Computed values

[PBEsol] scheelite-type calcium molybdenum oxide, vanadium dopant on a Ca site, 1 in 8: net spin moment of the cell = 3 μB
[HSE06] KMnF3 [Pnma], O substituting for F (3-fold site), 4.17% O (remark: not the ground state): net spin moment of the cell = 39 μB, largest spin moment on one atom = 4.460 μB
[LDA] triclinic Al7As2Sb5 [P1], neutral Sb vacancy (site 4 of 5), 42-atom cell (remark: doubtful): net spin moment of the cell = 0.095 μB, largest spin moment on one atom = 0.024 μB
[PBEsol] tetragonal GeS2 (germanium(IV) sulfide) [I-42d], Fe dopant on a Ge site, 1 in 16: net spin moment of the cell = 4 μB, largest spin moment on one atom = 2.678 μB
[r2SCAN] cubic BaSr2O [Fd-3m], Hf dopant on a Sr site, 1 in 16 (remark: doubtful): net spin moment of the cell = 0.250 μB, largest spin moment on one atom = 0.543 μB
[LDA] SrLa2ZrO6 [R3], N substituting for O (next to 1 Zr), 16.7% N: net spin moment of the cell = 1 μB, largest spin moment on one atom = 0.621 μB
[vdW-DF-C09] tetragonal MoPt3 [P4/mmm], Mn dopant on a Mo site, 1 in 9 (remark: doubtful: the result may owe much to the strain of another method's geometry): net spin moment of the cell = 3.432 μB, largest spin moment on one atom = 3.428 μB
[r2SCAN] trigonal Ga4Al2P3Sb3 [P3m1], Zn dopant on a Ga site (site 4 of 4), 1 in 12 (remark: doubtful): net spin moment of the cell = 0.108 μB, largest spin moment on one atom = 0.016 μB
[HISS] ZnPVO5 [C2/c], neutral P-on-V antisite, 32-atom cell: net spin moment of the cell = 6 μB, largest spin moment on one atom = 1.641 μB
[HSE06+D3(BJ)] trigonal BiSb5Se3Te6 [P3m1], neutral Bi-on-Se antisite defect (next to 6 Sb), 45-atom cell (remark: doubtful): net spin moment of the cell = 0.500 μB, largest spin moment on one atom = 0.080 μB
[BLYP] tetragonal WO3 (tungstic oxide) [P-42_1m], Bi dopant on a W site, 25% Bi (remark: doubtful): net spin moment of the cell = 0.251 μB, largest spin moment on one atom = 0.060 μB
[vdW-DF-cx] RbBC4N4 [I41/a], neutral C-on-B antisite, 40-atom cell: net spin moment of the cell = 1 μB, largest spin moment on one atom = 0.071 μB
[PBEsol] tetragonal Ga2S2Te [I4_1md], Nb dopant on a Ga site, 1 in 16: net spin moment of the cell = 2 μB, largest spin moment on one atom = 1.053 μB
[BEEF-vdW] cubic magnesium dioxide, Ru dopant on a Mg site, 1 in 8: net spin moment of the cell = 2 μB, largest spin moment on one atom = 0.906 μB
[AM05] monoclinic KInP [C2/m], neutral In vacancy, 36-atom cell (remark: doubtful): net spin moment of the cell = 0.461 μB, largest spin moment on one atom = 0.144 μB
[r²SCAN+rVV10] Ba2Cu2SSe2 [C2/m], Pb substituting for Cu, 1 in 8: net spin moment of the cell = 1 μB, largest spin moment on one atom = 0.158 μB